First-principles data

[TPSS] TiPdSi [Pnma], Bi_{Ti}, 1 in every 8 substituted (remark: doubtful: it includes the strain energy of another functional's geometry): substitution energy = 3.82 eV
[r2SCAN meta-GGA] wurtzite InAs [P63mc], Cu substituting for In, 1 in 18 (remark: doubtful): substitution energy = 1.88 eV
[vdW-DF2] SrCuSi3 [I4mm], As_{Si} (5-fold site), 1 in every 27 substituted: substitution energy = -0.17 eV
[AM05] Ga3PAsSb [P21], Te_{Sb}, 1 in every 8 substituted (remark: doubtful: it includes the strain energy of another functional's geometry): substitution energy = 0.15 eV
[HSE06 hybrid DFT] X1-Lu2SiO5, S_{O} (site 2 of 5), 1 in every 20 substituted: substitution energy = 3.47 eV
[r2SCAN meta-GGA] YRh3Cu2 [P6/mmm], Hf_{Y}, 1 in every 6 substituted (remark: doubtful: the cell's symmetry or starting geometry may have kept it from a lower structure): substitution energy = 1.49 eV
[HSE06 hybrid DFT] HfNi4Au [F-43m], Co substituting for Ni, 1 in 16 (remark: doubtful: the cells may be in different spin or electronic states, so their differences needn't come from the stated change): substitution energy = -0.59 eV
[GGA-PBEsol] Ti5Co4Pd [P4/mmm], Ru_{Co} (13-fold site), 1 in every 16 substituted: substitution energy = -0.63 eV
[r²SCAN+D3(BJ)-ATM] Ta2Se [P4/nmm], Pt_{Ta} (13-fold site), 1 in every 16 substituted: substitution energy = -0.04 eV
[HSE06+D3(BJ)] VMo2NbSe8 [P-6m2], As_{Se} (site 4 of 4), 1 in every 24 substituted (remark: doubtful): substitution energy = 1.66 eV
[WC] CsSrCO3F [Amm2], Na_{Sr}, 1 in every 4 substituted (remark: doubtful: it includes the strain energy of another functional's geometry): substitution energy = 5.07 eV
[HSE06 hybrid DFT] RaAs3 [C2/m], La_{Ra}, 1 in every 8 substituted (remark: doubtful: it includes the strain energy of another functional's geometry): substitution energy = -0.04 eV
[r2SCAN meta-GGA] SrSi2-type BaSi2, Bi_{Si}, 1 in every 32 substituted: substitution energy = 0.49 eV
[GGA-PBEsol] In2Ga4As3Sb3 [P31m], Cd_{In}, 1 in every 6 substituted: substitution energy = 0.42 eV
[GGA-PBEsol] 2H-CuAlO2 [P63/mmc], Zn substituting for Cu, 1 in 8: substitution energy = 0.71 eV
[HSE06 hybrid DFT] MnRhAsO [P4/nmm], N_{O}, 1 in every 8 substituted (remark: doubtful: it includes the strain energy of another functional's geometry): substitution energy = 3.06 eV